Calculated properties

Calculations on In5GaAs2P4 (space group Pm) with WC (remark: doubtful: it includes the strain energy of another functional's geometry) yield a mixing enthalpy with respect to Pm In5GaP6 and Pm In5GaAs6 of 8.288 meV/atom.